DFT-PBE gives a (110)-oriented rock-salt zirconium nitride surface (No. 225) (film thickness 8.1 Å) (remark: doubtful: it includes the strain energy of another functional's geometry) a γ_surf of 2.70 J/m2.
LDA+U predicts that the (100) surface of Sr2ZrTiO6 (I4/m) (8.3 Å film) (remark: doubtful: it includes the strain energy of another functional's geometry) has a γ_surf of 1.54 J/m2.
DFT-PBE gives a (11-20)-oriented ordered In0.8Al0.2P0.4As0.6 surface (No. 160) (film thickness 6.4 Å) a γ_surf of 0.52 J/m2.
MACE-MPA-0 (machine-learned potential) predicts that a (101)-oriented defect stannite zinc indium selenide surface (film thickness 10.5 Å) has a γ_surf of 0.38 J/m2.
PET-OMAD-S (machine-learned potential) predicts that a (10-10)-oriented ordered Mg0.5Cd0.5Se surface (No. 186) (film thickness 11.2 Å) has a γ_surf of 0.46 J/m2.
DFT-PBEsol predicts that a (0001)-oriented hexagonal lanthanum oxide surface (No. 164) (film thickness 18.1 Å) has a γ_surf of 0.77 J/m2.
PET-OMat-S (machine-learned potential) gives the (110) surface of CuAl (P4/mmm) (6.2 Å film) a γ_surf of 1.20 J/m2.
PET-OMat-S (machine-learned potential) gives a (001)-oriented Ti2Sb surface (No. 139) (film thickness 7.4 Å) a γ_surf of 0.81 J/m2.
DFT (LDA) predicts that a (110)-oriented ordered Si1.5Ge0.5C surface (No. 20) (film thickness 9.1 Å) (remark: doubtful: it includes the strain energy of another functional's geometry) has a γ_surf of 1.57 J/m2.
PBE+D3 predicts that a (010)-oriented ordered Cd0.25Hg0.25Zn0.5S surface (No. 8) (film thickness 7.9 Å) (remark: doubtful: it includes the strain energy of another functional's geometry) has a γ_surf of 0.45 J/m2.
DFT-PBEsol predicts that a (100)-oriented Ba2PdO3 surface (No. 71) (film thickness 3.9 Å) (remark: doubtful: it includes the strain energy of another functional's geometry) has a γ_surf of 0.78 J/m2.
PBE+D3(BJ) gives a (11-20)-oriented α-lithium aluminate surface (film thickness 7.1 Å) (remark: doubtful: it includes the strain energy of another functional's geometry) a γ_surf of 2.50 J/m2.
EAM (force field) gives a (11-20)-oriented hcp rhenium surface (No. 194) (film thickness 12.4 Å) a γ_surf of 2.94 J/m2.
PET-OMAD-S (machine-learned potential) gives a (11-20)-oriented PbCdSeTe surface (No. 160) (film thickness 8.5 Å) a γ_surf of 0.29 J/m2.
revPBE predicts that the (11-20) surface of MgHgZnS3 (P3m1) (6.0 Å film) (remark: doubtful: it includes the strain energy of another functional's geometry) has a γ_surf of 0.34 J/m2.
DFT-PBEsol predicts that a (100)-oriented VCoB2 surface (No. 119) (film thickness 7.4 Å) has a γ_surf of 4.08 J/m2.